Calculated properties

r2SCAN+rVV10 predicts that HNMe2 adsorbed on fluorinated bixbyite In2O3(111), with 10.1 F per nm² (undissociated, 0.56 molecules/nm²) (remark: one of several forms of this termination) has a length of the shortest adsorbate-to-surface N-In bond of 2.29 Å, a shortest hydrogen bond donated by the adsorbate's N-H group, H···F distance of 1.97 Å, a largest change in C-N bond length on adsorption of 0.031 Å and a largest change in C-H bond length on adsorption of -0.010 Å.